Computed values

Compound & Case & Theory & Remark & DW migration barrier, defect-free, same wall area [eV] \\
\hline
substitutional Mg atom occupying the Li site at the (11-20) wall between 180° domains in R3c LiNbO3 & Y wall, defect charged +1, at (0.25, 0.25, 0.25) of the rhombohedral cell of the unpolarized parent, 82 Å² of wall for each defect & LDA on r2SCAN+rVV10 geometries & not checked against measurements & 0.141 \\
substitutional Al on the Hf site with a paired O vacancy at the 180° domain boundary on the (100) plane in polar Pca2₁ HfO2 & with the tetragonal pattern reversed and the polar layers in register, charge +1, defect at (0, 0, 0) and (-0.25, -0.25, 0.25) of the non-polar parent's cell, 3-fold O site, one defect per 51 Å² of wall, wall moving with oxygen crossing the cation plane & LDA on r2SCAN+rVV10 geometries & not checked against measurements & 0.124 \\
Mg in place of Al at the 180° domain wall on (21-30) in wurtzite AlN & an IDB* with a kink every 2½ cells, whose step moves those kinks, at +2% biaxial strain across the polar axis, charge -1, one defect per 82 Å² of wall & LDA on r2SCAN+rVV10 geometries & not checked against measurements & 0.779 \\
La in place of Hf at the 180° domain wall on (100) in polar orthorhombic (Pca21) HfO2 & with the tetragonal pattern kept and the polar layers in register, charge -1, defect at (0, 0, 0) of the non-polar parent's cell, one defect per 51 Å² of wall, wall moving with oxygen staying in its cation tetrahedron & LDA on r2SCAN+rVV10 geometries & not checked against measurements; depends on the cell's width & 0.316 \\
vacancy of oxygen at the 180-degree domain wall on (010) in polar orthorhombic (Pca21) Hf0.5Zr0.5O2 & X2^- mode changes sign across the DW, polar layers unshifted (locally Pbca), [001] layered cation ordering, q = +2, O_3c site at (0.25, 0.75, 0.25) in the nonpolar reference cell, 1 defect/53 Å² of DW, DW motion by O shifts across the cation plane & PBEsol on r2SCAN+rVV10 geometries & not checked against measurements & 0.729 \\
substitutional Ta_Hf defect at the (010) 180° domain wall of Pca2_1 Hf0.5Zr0.5O2 & same tetragonal pattern in both domains, no polar-layer offset, cation species alternating by plane along [001], defect charge +1, site (0, 0, 0) of the nonpolar parent cell, wall area per defect 53 Å², wall moving by the shift-inside path (O stays within its cation tetrahedron) & r2SCAN on r2SCAN+rVV10 geometries & not checked against measurements & 0.158 \\
Sc_Ga + O_N complex at the (21-30)-plane 180° domain wall in wurtzite GaN & array of kinks spaced 2.5 cells apart on an IDB*, wall moves as the kinks move, defect of charge +1 with its members at (0.333, 0.667, 0) and (0.333, 0.667, -0.5) of the non-polar parent cell, wall area 87 Å²/defect & r2SCAN on r2SCAN+rVV10 geometries & not checked against measurements & 1.135 \\
substitutional Ca atom occupying the Li site at the (11-20) wall between 180° domains in R3c LiNbO3 & Y wall, defect charged +1, at (0.25, 0.25, 0.25) of the rhombohedral cell of the unpolarized parent, 82 Å² of wall for each defect & HSE06 on r2SCAN+rVV10 geometries & not checked against measurements & 0.219 \\
substitutional N_O defect at the (010) 180° domain wall of Pca2_1 HfO2 & with the tetragonal pattern reversed and the polar layers in register, which is locally Pbca, at +1% biaxial strain across the polar axis, charge -1, defect at (0.25, 0.25, 0.25) of the non-polar parent's cell, 4-fold O site, one defect per 53 Å² of wall, wall moving with oxygen crossing the cation plane & LDA on r2SCAN+rVV10 geometries & not checked against measurements & 0.855 \\
vacancy of oxygen at the 180-degree domain wall on (100) in polar orthorhombic (Pca21) HfO2 & no sign change of the tetragonal X2⁻ mode, polar layers in register, net charge 0, defect at fractional position (0.25, 0.75, 0.25) of the nonpolar parent, O site with CN = 3, wall area 51 Å² per defect, wall migration by the shift-inside path (O stays in its cation tetrahedron) & r2SCAN+rVV10 & not checked against measurements; depends on the cell's width & 0.308 \\
substitutional Al on the Hf site with a paired O vacancy at the 180° domain boundary on the (100) plane in polar Pca2₁ Hf0.5Zr0.5O2 & one defect pair of net charge +1 per 51 Å² of wall, located at (0, 0, 0) and (0.25, -0.25, -0.25) of the non-polar parent cell, 3-coordinate oxygen site, cation species alternating plane by plane along c, tetragonal pattern conserved, polar layers in registry, oxygen remaining in its tetrahedral cation cage during wall motion & LDA on r2SCAN+rVV10 geometries & not checked against measurements; depends on the cell's width & 0.293 \\
a proton bound to N at the 180° domain wall on (21-30) in wurtzite GaN & an IDB* with a kink every 2½ cells, whose step moves those kinks, charge +1, one defect per 87 Å² of wall & PBEsol on r2SCAN+rVV10 geometries & not checked against measurements & 1.095 \\